Calculated properties

We ran a collision-limit estimate on PBE0-D3(BJ) on the gas-phase reaction W(CO)4 → W(CO)3 + CO (remark: not checked against measurements) and found that its upper bound on log10(k∞/s⁻¹) at 200 °C is -4.1, its upper bound on log10(k∞/s⁻¹) at 300 °C is -0.3 and its upper bound on log10(k∞/s⁻¹) at 400 °C is 2.4.
When the gas-phase reaction Ag(acnac) → Ag + acnac (acnac: 4-methylamino-3-penten-2-onato) is calculated with a collision-limit estimate on CCSD(T)//PBE0-D3(BJ) (remark: not checked against measurements), the upper bound on log10(k∞/s⁻¹) at 200 °C is -7.5, the upper bound on log10(k∞/s⁻¹) at 300 °C is -3.2 and the upper bound on log10(k∞/s⁻¹) at 400 °C is -0.2.
When the gas-phase reaction CuCp(PMe3) → CuCp + PMe3 is calculated with a collision-limit estimate on CCSD(T)//PBE0-D3(BJ) (remark: not checked against measurements), the upper bound on log10(k∞/s⁻¹) at 200 °C is -6.9, the upper bound on log10(k∞/s⁻¹) at 300 °C is -2.4 and the upper bound on log10(k∞/s⁻¹) at 400 °C is 0.7.
We ran a collision-limit estimate on ωB97M-V//PBE0-D3(BJ) on the gas-phase reaction WOCl4(PH3) → WOCl4 + PH3 (remark: not checked against measurements; at the collision or kT/h limit) and found that its upper bound on log10(k∞/s⁻¹) at 200 °C is 13.0.